DFT results

With HLE17, we obtain for a free-standing 2D crystal of MoSSe [No. 51] (N = 2 layers) an electron affinity of 5.48 eV. With SCAN, we obtain for the (001) scheelite-type RbO4I surface (12.9 Å thin film) an electron affinity of 4.73 eV. With r2SCAN+rVV10, we obtain for a sheet of Bi5SbS2Te7 [Cm] (1 layer) an electron affinity of 4.49 eV. Calculations on a sheet of HfW2O8 [P-3m1] (3 layers) with HSE06+D3 yield an electron affinity of 4.94 eV. With GAM, we obtain for a free-standing 2D crystal of Mg2Al2Se3Te2 [No. 164] (N = 2 layers) an electron affinity of 3.06 eV. With DFT-PBEsol, we obtain for the (10-10) surface of SrMgSe2 [R-3m] (9.5 Å film) (remark: doubtful: the cells may differ in a second way, such as a distortion that only some of them made, so their differences needn't come from the stated change) an electron affinity of 3.54 eV. With HISS, we obtain for the (110) LiAlTe2 surface [No. 122] (15.7 Å thin film) an electron affinity of 3.35 eV. With TM, we obtain for a (110) surface slab of CsSnS3 (about 7 Å thick, with oxygen in place of the outermost sulfur) an electron affinity of 2.47 eV. Calculations on a sheet of Hf2S3Se [Pm] (2 layers) with MGGAC (remark: doubtful) yield an electron affinity of 5.25 eV. With DFT-HSE06, we obtain for the (110) Cs2OsCl6 surface [No. 225] (10.8 Å thin film) (remark: doubtful: this k-mesh is coarse for a metal) an electron affinity of 5.05 eV. With DFT-PBEsol, we obtain for a sheet of AsO2 an electron affinity of 5.17 eV. Calculations on the (11-20) Rb2NaAs surface [No. 194] (10.8 Å thin film) with r2SCAN+D4 yield an electron affinity of 2.24 eV. With DFT-PBEsol, we obtain for the (100) surface of Cd2SnGeP4 [I-4] (11.6 Å film) an electron affinity of 4.13 eV. Calculations on the (110) GaTaO4 surface [No. 12] (10.8 Å thin film) with DFT-HSE06 yield an electron affinity of 2.71 eV. With DFT-HSE06, we obtain for the (10-10) Ga3As2Sb surface [No. 157] (6.2 Å thin film) an electron affinity of 4.30 eV. Calculations on the (11-20) surface of FrLuS2 [P63/mmc] (9.9 Å film) with DFT-HSE06 yield an electron affinity of 1.37 eV. Calculations on a (100) film of HgTlCl (about 9 Å thick (on the ordered crystal's own axes)) with DFT-r2SCAN yield an electron affinity of 3.48 eV. With r2SCAN+D3(BJ)-ATM, we obtain for a free-standing 2D crystal of ZnPS3 an electron affinity of 3.21 eV. With HSEsol, we obtain for the (0001) surface of MgCrO3 [R-3] (9.1 Å film) (remark: doubtful) an electron affinity of 7.33 eV. Calculations on the (010) surface of BaNiF4 [Cmc21] (14.4 Å film) with DFT-PBEsol yield an electron affinity of 5.11 eV. With r2SCAN+rVV10, we obtain for a sheet of PbBi2Po4 [R-3m] (1 layer) an electron affinity of 4.33 eV. With SG4, we obtain for the (100) Mg5S4Se surface [No. 139] (3.7 Å thin film) an electron affinity of 3.19 eV. With DFT-HSE06, we obtain for the (100) surface of AcOBr [P4/nmm] (10.7 Å film) an electron affinity of 1.39 eV. Calculations on the (11-20) CaHfO3 surface [No. 148] (8.3 Å thin film) with DFT (LDA) yield an electron affinity of 2.66 eV.